formula	space group	system	functional	remark	result
Ir	Fm-3m, no. 225	random distribution of F on the Ir sublattice, 2.9 per 100 lattice sites	r2SCAN on PBEsol geometries	many defects may have changed form on relaxing; not fully relaxed	rough share of the projected density of states at the Fermi level (on Ir) 99 %; rough share of the projected density of states at the Fermi level (on F) 1 %
Si2Zr	Cmcm, no. 63	random distribution of Si on the Zr sublattice, 11.8 per 100 lattice sites, or 35% of the Zr sites	r2SCAN on PBEsol geometries	the lattice partly rebuilt itself on relaxing; not fully relaxed	rough share of the projected density of states at the Fermi level (on Zr) 47 %; rough share of the projected density of states at the Fermi level (on Si) 53 %